α-cristobalite SiO₂(101) at a hydroxyl coverage of 4.9 nm⁻² (one OH per silanol Si), reaction O-SiHMe(OEt)* + H2O → O-SiHMe(OH)* + EtOH (co-reactant's ligand exchange; following O-H* + SiHMe(OEt)2 → O-SiHMe(OEt)* + EtOH; the grafted Si is bonded to one O of the surface), 1.63 nm² supercell by r2SCAN+rVV10 => post-reaction bond distance R(Si-O) of the newly formed bond 1.65 angstrom, post-reaction bond distance R(H-O) of the newly formed bond 0.98 angstrom
monoclinic HfO2 (P21/c), Ba on Hf's site next to W on Hf's site, charge -2, spin 1, about C1 symmetry, nucleus: W with 7 O at 1.94 to 2.27 Å, part of the defect and with the most spin by DD-PBE0 on HSE06 geometries (remark: transition-metal guests' couplings missed their lab check; the orbital term is left out, and may be large; the isotropic part lacks core polarization) => axial hyperfine parameter b for ¹⁸³W (with A∥ = a + 2b) -9.04 MHz